Simulation summary

| Crystal | Symmetry | System | Functional | Remark | Result |
|---|---|---|---|---|---|
| RhPt5Ge2 | I422 | - | r²SCAN | - | volume 15.0 Å³ per atom |
| Cd2SnSiAs4 | I-4 | - | r2SCAN+rVV10 | - | bulk modulus 64 GPa |
| tetragonal YRh2Si2 | I4/mmm | - | r²SCAN | - | energy of formation -1.19 eV per atom |
| LiScSiO4 | Pnma | - | r²SCAN | - | net moment 0.00 μB per atom |
| rhombohedral magnesium tellurite | R-3 | - | r2SCAN+rVV10 | - | energy of formation -1.94 eV per atom |
| monoclinic Ba4La8Zn3SnO20 | P2 | - | r2SCAN+U | - | bulk modulus 109 GPa |
| Ba3Ta2S6 | Pm | no spin | r2SCAN+rVV10 | - | volume 27.9 Å³ per atom |
| orthorhombic Fe2CoPb | Cmcm | - | r²SCAN | 63% if the elements aren't told apart | share of the equilibrium shape on its main form of face 43 % |
| orthorhombic aluminum arsenate | Cmmm | - | r2SCAN+rVV10 | - | net moment 0.00 μB per atom |
| orthorhombic Ni8Cu3Ga4Ge4 | Amm2 | - | r²SCAN | - | net moment 0.00 μB per atom |
| monoclinic ordered Hf0.25Ti0.75O2 | P21 | - | r²SCAN | - | bulk modulus 209 GPa |
| orthorhombic NaLi2TlP2O7 | C2221 | - | r2SCAN+rVV10 | - | volume 12.7 Å³ per atom |
| tetragonal Lu5Ta2N5 | I4/mmm | O in dilute solid solution | r²SCAN | - | heat of solution of O on N's site -6.78 eV; heat of solution of O on N's site at saturation 0.00 eV; change of volume by one atom of O on N's site -2.0 Å³ |
| hexagonal Zr5ZnGe3 | P63/mcm | - | LDA | - | net moment 0.00 μB per atom |
| Ba38LaMoBi16O16 | I4/mmm | - | r2SCAN+rVV10 | - | largest atomic moment 2.20 μB; magnetisation 0.00 T; lead of parallel spins over the best other order -13 meV per magnetic atom |
| monoclinic Cs2SiSe4 | C2/m | - | HSEsol | - | energy of formation -0.99 eV per atom |